{"compound": "monoclinic MnSe2O5", "space_group": "C2/c, monoclinic", "system": "(001) slab, 7.6 Å slab", "method": "LDA", "remark": "doubtful: it includes the strain energy of another functional's geometry", "surface energy σ [J/m^2]": 0.36}